DFT results

r2SCAN with HSE06 band edges run on half-Heusler hafnium nickel tin, N-for-Sn substitution (remark: further charges may be stable) finished: transition level above valence band (+1/0) = 0.04 eV, transition level below conduction band (+1/0) = 0.43 eV, transition level above valence band (0/-1) = 0.21 eV, transition level below conduction band (0/-1) = 0.25 eV
HSE06 run on ordered ZnTe₀.₁₂₅Se₀.₈₇₅ (F-43m), Se vacancy, 24g site at (0.5, 0.25, 0.25) (remark: further charges may be stable) finished: transition level above valence band (+2/0) = 1.15 eV, transition level below conduction band (+2/0) = 0.92 eV
r2SCAN with HSE06 band edges run on Ti₂RhIrAs₂ (Pm), N-for-As substitution, site multiplicity 1, Wyckoff letter b, coordinates 0.12, 0.5, 0.88 finished: transition level above valence band (-3/-4) = 1.28 eV, transition level below conduction band (-3/-4) = 0.44 eV
r2SCAN with HSE06 band edges run on H-lanthanum borate, Ge-for-B substitution finished: transition level above valence band (+1/-1) = 2.74 eV, transition level below conduction band (+1/-1) = 3.52 eV
PBE0 run on bixbyite indium oxide, In vacancy finished: transition level above valence band (0/-3) = 2.47 eV
DD-RSH-CAM run on tantalum(V) nitride (Cmcm), C-for-Ta substitution, 8f lattice site located at 0, 0.13, 0.56 finished: transition level above valence band (+3/-1) = 1.12 eV, transition level below conduction band (+3/-1) = 1.23 eV
r2SCAN with HSE06 band edges run on Mo2O4(P2O7) (Pnma), interstitial Li (remark: further charges may be stable) finished: transition level above valence band (+1/0) = 3.01 eV, transition level below conduction band (+1/0) = 1.21 eV
HSE06 run on Sr₃GeO₅ (P4/ncc), Sb-for-Ge substitution finished: transition level above valence band (+1/-1) = 2.58 eV, transition level below conduction band (+1/-1) = 2.04 eV
HSE06 run on CdAlSbTe (R3m), In-for-Cd substitution finished: transition level above valence band (+1/-1) = 1.63 eV, transition level below conduction band (+1/-1) = 0.15 eV
HSE06 run on beta-GeS2 (P21/c), S vacancy, site 4e at 0.33 0.03 0.8 finished: transition level above valence band (+2/0) = 0.63 eV, transition level below conduction band (+2/0) = 2.84 eV, transition level above valence band (0/-1) = 2.89 eV, transition level below conduction band (0/-1) = 0.58 eV, transition level above valence band (-1/-2) = 3.00 eV, transition level below conduction band (-1/-2) = 0.47 eV
r2SCAN with HSE06 band edges run on LaVO4 (P21/c), Mg on La's site finished: transition level above valence band (+3/+2) = 0.42 eV, transition level below conduction band (+3/+2) = 4.73 eV, transition level above valence band (+2/+1) = 1.08 eV, transition level below conduction band (+2/+1) = 4.07 eV, transition level above valence band (+1/-1) = 1.46 eV, transition level below conduction band (+1/-1) = 3.69 eV
PBE0 run on ferroelectric orthorhombic hafnium oxide, La–Si complex (La_Hf–Si_Hf) (remark: some electrons of La_Hf–Si_Hf(-3) may be the host's own) finished: transition level above valence band (-1/-3) = 5.71 eV
HSE06 run on zinc-blende cadmium telluride (F-43m), P–vacancy complex (P_Te–V_Te) (remark: the host may rearrange around P_Te–v_Te(-1)) finished: transition level above valence band (+1/-1) = 1.35 eV, transition level below conduction band (+1/-1) = 0.16 eV
r2SCAN with HSE06 band edges run on Sr₄RhTaO₈ (Cmmm), La-for-Sr substitution, 4i position, fractional coordinates 0, 0.35, 0 finished: transition level above valence band (+1/0) = 2.97 eV, transition level below conduction band (+1/0) = 0.53 eV, transition level above valence band (0/-1) = 3.02 eV, transition level below conduction band (0/-1) = 0.48 eV
HSE06 run on P2Te2O9 (Cc), Mn on Te's site, site 4a at 0.03 0.47 0.06 finished: transition level above valence band (+1/0) = 0.57 eV, transition level below conduction band (+1/0) = 4.50 eV, transition level above valence band (0/-1) = 1.18 eV, transition level below conduction band (0/-1) = 3.89 eV, transition level above valence band (-1/-2) = 2.84 eV, transition level below conduction band (-1/-2) = 2.23 eV
DD-RSH-CAM run on RbSn₂(PO₄)₃ (R-3), Ni-for-Sn substitution, Wyckoff 6c, x = 0, y = 0, z = 0.15 finished: transition level above valence band (-1/-2) = 3.93 eV, transition level below conduction band (-1/-2) = 4.39 eV, transition level above valence band (-2/-4) = 7.88 eV, transition level below conduction band (-2/-4) = 0.43 eV